DFT results

Q: What does r2SCAN+U give for Pb₂ThO₄ (P4₂/mbc)?
A: The magnetic moment is 0.00 μ_B/atom.

Q: What does r2SCAN+rVV10 give for TlPr₄Te₃ (I4/mmm) (remark: 4f moments left out)?
A: The magnetic moment is 0.00 μ_B/atom.

Task: estimate the r2SCANh result for Zn₂GeTe₄ (I-4).
Answer: theoretical direct band gap 1.28 eV, theoretical band gap with SOC 0.92 eV, density 5.60 g/cm3 and E_compound − E_competing phases 18 meV/atom

Q: What does r2SCAN+rVV10 give for Pb₂MoTe₂F₂₆ (P-1)?
A: The magnetic moment is 0.00 μ_B/atom.

Q: What does r2SCAN+rVV10 give for NdBi₁₅SbOSe₁₀ (Pm)?
A: The formation energy from the elements is -0.47 eV atom⁻¹.

Q: What does HSE06 hybrid DFT give for Ho₂₁Ga₄₀Sb₂ (P-1) (remark: 4f levels left out)?
A: The theoretical VBM–CBM gap is 0.00 eV.

Task: estimate the PET-MAD corrected by r2SCAN, by classical dynamics result for AgSbO₃ (Pn-3) (element: Ag, temperature: 600, vacancies: 0).
Answer: log₁₀ D*_Ag (600 K, perfect crystal, value or upper limit) -5.05 log₁₀ of cm²/s, log₁₀ Ag-ion conductivity (or upper bound) of the defect-free crystal at 600 K from MD with a DFT-corrected potential -0.13 S/cm and activation energy of silver self-diffusion in the defect-free crystal from molecular dynamics with a DFT-corrected interatomic potential 0.13 eV

Q: What does r2SCAN meta-GGA give for Y₄Ni₃Ge (Pmm2)?
A: The cell volume per atom is 20.9 Å³/atom.

Task: estimate the r2SCAN meta-GGA result for a Ca₂NbO₄(001) slab (Pbca).
Answer: IP 1.06 eV

Task: estimate the HSE06 hybrid DFT result for Cu₂GeO₃ (Cc).
Answer: theoretical direct band gap 1.76 eV, theoretical band gap with SOC 1.66 eV, density 5.32 g/cm3 and E_compound − E_competing phases 139 meV/atom

Task: estimate the r2SCAN meta-GGA result for hexagonal YAlO₃ (P6₃/mmc).
Answer: magnetic moment 0.00 μ_B/atom

Task: estimate the r2SCAN meta-GGA result for a Na₃Ge₃SbSi₂O₁₄(10-11) slab (P321) (remark: may be polar).
Answer: surface energy per unit area 1.29 J/m2

Q: What does r2SCAN meta-GGA give for MoAl₂ (Immm)?
A: The theoretical VBM–CBM gap is 0.00 eV.
As measured, MoAl2 (phase not stated) has a band gap of 0 eV (metallic, no gap).

Task: estimate the r2SCAN+rVV10 result for a Rb₂PdAu₂(041) slab (Cmce).
Answer: surface energy per unit area 0.49 J/m2

Task: estimate the r2SCAN meta-GGA result for Y₂Zr₃Ta₂C₆ (R-3m).
Answer: theoretical VBM–CBM gap 0.00 eV

Task: estimate the a learned potential, on slabs that it relaxed and DFT didn't result for LiNiVO₄ (Imma).
Answer: area-weighted surface energy of the Wulff shape (MLIP-relaxed slabs, no DFT relaxation) 1.15 J/m2, fractional contribution of the dominant facet family to the Wulff surface area, using MLFF-relaxed rather than DFT-relaxed slabs 31 %, equilibrium morphology flatness from MLFF-optimised slabs without DFT re-optimisation 1.1, elongation of the equilibrium crystal shape from slabs relaxed with a machine-learned potential rather than DFT 1.14 and sphericity of the equilibrium crystal shape from slabs relaxed with a machine-learning potential rather than DFT 0.91

Q: What does r2SCAN meta-GGA give for VAl4 (Cmcm)?
A: The density is 3.56 g/cm3 and the cohesive energy is 3.98 eV atom⁻¹.

Task: estimate the r2SCAN+rVV10 result for a Cs₁₂Ag₅BiCuV₅Te₂₄(012) slab (F222).
Answer: surface energy per unit area 0.23 J/m2

Q: What does the study of a defect (r2SCAN, against HSE06's band edges) give for a H interstitial defect in B₇AsP₆ (R3)?
A: The defect formation energy at mid-gap under the most favorable growth conditions is 3.30 eV.

Task: estimate the G0W0@r2SCAN, before the exciton result for Y₂O₂(CN₂) (P-3m1).
Answer: theoretical G₀W₀ quasiparticle gap (excitonic effects neglected) 5.92 eV

Task: estimate the r2SCAN meta-GGA result for Ta2ReCoAl2 (C2/m).
Answer: magnetic moment 0.25 μ_B/atom

Q: What does r2SCAN meta-GGA give for CoRhGa2 (Fm-3m) (no spin)?
A: The cell volume per atom is 12.6 Å³/atom.

Q: What does HSE06 hybrid DFT give for LiCu₂TaO₄ (C2/c)?
A: The formation energy from the elements is -1.91 eV atom⁻¹.

Task: estimate the r2SCAN meta-GGA result for Ca₃Si₂Se₆ (C2/m).
Answer: formation energy from the elements -1.47 eV atom⁻¹

Task: estimate the r2SCAN+rVV10 result for a Hg₂ScIn₃Sn₂S₁₂(112) slab (Imm2).
Answer: surface energy per unit area 0.46 J/m2

Q: What does r2SCAN meta-GGA give for CaSO₄ (I4₁/a)?
A: The magnetic moment is 0.00 μ_B/atom.

Q: What does r2SCAN meta-GGA give for ordered In₀.₇₅Ga₀.₂₅N (I-42m)?
A: The formation energy from the elements is -0.20 eV atom⁻¹.

Task: estimate the r2SCAN meta-GGA result for HfTe₃O₈ (Ia-3).
Answer: density 6.25 g/cm3 and cohesive energy 4.76 eV atom⁻¹

Q: What does r2SCAN+U give for Ba16CrV7F48 (P-1)?
A: The formation energy from the elements is -3.75 eV atom⁻¹.

Task: estimate the r2SCAN+rVV10 result for Rh₂InP₂ (I4/mmm).
Answer: bulk modulus 68 GPa

Q: What does r2SCAN meta-GGA give for a Cr₂Mo₃O₁₂(100) slab (Pbcn) (slab: large)?
A: The adsorption energy of H₂O calculated with this run's functional is -1.35 eV.

Q: What does r2SCANh give for CdP₂Se₃ (P3)?
A: The magnetic moment is 0.00 μ_B/atom.